Calculated properties

r2SCAN predicts that CmNiAl2 (space group Cmcm) has a largest atom-resolved magnetic moment of 6.80 μ_B, a magnetic polarization J of 1.18 T, a modulus of the electron spin polarization P(E_F) of 35 % and an energy by which FM order is favored over the best competing order of 13 meV per magnetic atom.
In experiments on CeBr3 (P63/m), the density is 5.2 g/cm³ (single crystal). r2SCAN gives cerium tribromide (space group P6_3/m) a density of 5.07 g/cm³, an E_hull (compound itself excluded from the hull) of -208 meV/atom and a cohesive energy of 4.20 eV atom⁻¹.
r2SCAN predicts that Sr2HfNbO6 (space group P2_1/c) has a net magnetization of 0.0 μB/atom.
PBE gives Er4Mg3In (space group Im-3m) (no spin) a volume per atom of 26 Å³ per atom.
PBE predicts that Tl5Hf2F13 (space group P2/m) has a volume per atom of 22 Å³ per atom.
PBE predicts that YScSeS (space group P6_3mc) has a formation energy of -1.9 eV atom⁻¹.
r2SCAN gives LiLaIrO5 (space group P-1) a largest atom-resolved magnetic moment of 0.96 μ_B, a magnetic polarization J of 0.00 T and an energy by which FM order is favored over the best competing order of -94 meV per magnetic atom.
r2SCAN predicts that Ba2PbSbO6 (space group R-3) has a formation energy of -2.2 eV atom⁻¹.
r2SCAN gives Rb3Mn4CuP4 (space group Amm2) a largest atom-resolved magnetic moment of 3.94 μ_B, a magnetic polarization J of 0.00 T and an energy by which FM order is favored over the best competing order of -428 meV per magnetic atom.
r2SCAN predicts that GdNbIr2Sb2 (space group I-42d) has a theoretical bandgap of 1.0 eV.
r²SCAN+U gives Mn2TeO6 (space group P2) a formation energy of -1.6 eV atom⁻¹.
r2SCAN gives GdSc2B6 (space group P6/mmm) a volume per atom of 11 Å³ per atom.
r2SCAN predicts that Ag2PbGeS4 (space group Pmn2_1) has a volume per atom of 24 Å³ per atom.
r²SCAN+U predicts that LiMnCrO4 (space group Imma) has a density of 4.30 g/cm³ and an E_hull (compound itself excluded from the hull) of -33 meV/atom.
r2SCAN gives Zr3Ti2CSb3 (space group P63/mcm) a volume per atom of 19 Å³ per atom.
r²SCAN+rVV10 predicts that vanadium(IV) bromide (space group P2/m) has a theoretical bandgap of 0.5 eV.